Compound, Symmetry, Functional, Result
MgZnSeS, "R3m, rhombohedral", r²SCAN, rms vibrational amplitude of magnesium along a single axis at T = 298 K 0.113 Å; rms vibrational amplitude of zinc along a single axis at T = 298 K 0.114 Å; rms vibrational amplitude of selenium along a single axis at T = 298 K 0.101 Å; rms vibrational amplitude of sulfur along a single axis at T = 298 K 0.104 Å
MoRu3, "P-6m2, hexagonal", r²SCAN, rms vibrational amplitude of molybdenum along a single axis at T = 298 K 0.065 Å; rms vibrational amplitude of ruthenium along a single axis at T = 298 K 0.055 Å
Mn2As, "P4/nmm, tetragonal", r²SCAN, rms vibrational amplitude of manganese along a single axis at T = 298 K 0.099 Å; rms vibrational amplitude of arsenic along a single axis at T = 298 K 0.085 Å
Rh2O3(II)-type Ga2O3, -, r²SCAN, rms vibrational amplitude of gallium along a single axis at T = 298 K 0.060 Å; rms vibrational amplitude of oxygen along a single axis at T = 298 K 0.064 Å